Simulation summary

Within DFT (r2SCAN), Cu6AlBi (Pmm2) is found to have a formation energy of 0.05 eV per atom.

famatinite-type Cu3AsSe4 was studied in DFT (r2SCAN), where its density of states within about 0.2 eV of the Fermi level equals 0.254 states/eV per atom.

Within PBEsol+SOC, Ti4Hf2CN (P-3m1) (on the lattice of Ti4V2CN) is found to have a density of states within about 0.2 eV of the Fermi level of 0.743 states/eV per atom.

Si2SbAsTe5 (P3m1, trigonal) was studied in DFT (PBE) (remark: doubtful: it includes the strain energy of another functional's geometry), where its formation energy equals 0.06 eV per atom.

In experiments on CdS (F-43m), the band gap is 2.4 eV (sphalerite). Within HSE06@PBE, zinc-blende cadmium sulphide (F-43m, cubic) is found to have a calculated band gap of 1.90 eV.

Within DFT (PBEsol), MnCoAgSn (F-43m, cubic) ([111] axis strained by +1.6%, remaining dimensions unchanged) is found to have a net magnetic moment of 1.08 μB per atom.

TaTiPd2Si4 (Pm, monoclinic) (at 5 GPa) was studied in DFT (PBE), where its lattice constant a equals 4.750 Å, its lattice constant b equals 3.661 Å, its lattice constant c equals 6.804 Å, its density equals 7.777 g/cm³, its mean distance to the nearest neighbour equals 2.478 Å and its shortest distance from Pd to its first shell of neighbours equals 2.450 Å.

MgAg2In (Fm-3m, cubic) was studied in WC, where its density of states within about 0.2 eV of the Fermi level equals 0.205 states/eV per atom and its mean Fermi velocity equals 14.10 10⁵ m/s.

A sheet of Ge4P2BrCl was studied in DFT (PBEsol) (remark: doubtful), where its electron affinity equals 4.24 eV.

Sr2CaV2O6 (Imm2, orthorhombic) was studied in PBE+U, where its lattice constant a equals 3.883 Å, its lattice constant b equals 19.80 Å and its lattice constant c equals 3.985 Å.

HfTiS4 (Pc) was studied in SCAN, where its hole mass (harmonic mean over directions) equals 0.452 m_e.

Within rev-vdW-DF2, WReSe4 (P-6m2, hexagonal) (same cell size and shape as WReS4) is found to have a mean distance to the nearest neighbour of 2.515 Å and a mean distance from the Se site to its 3 nearest neighbours of 2.515 Å.